| crystal | space group | system | theory | mean atomic volume [Å^3/atom] |
|---|---|---|---|---|
| Ti3MoSi4 | Pm | +3% uniaxial strain along [010] | DFT (PBE) | 14.8 |
| Ga4InN5 | R3m, rhombohedral | (0001) biaxial strain, ε = +1.5% | DFT (PBEsol) | 12.6 |